Computed values

Task: estimate the RPBE result for La2Zn17 [R-3m, no. 166] (remark: +1.95 eV on another face).
Answer: DFT-RPBE ΔΔE_ads(H − S) 1.56 eV

Task: estimate the DFT-r2SCAN result for Bi7Zn16AlV8O48 [P1, no. 1].
Answer: average volume per atom 12.9 Å³ per atom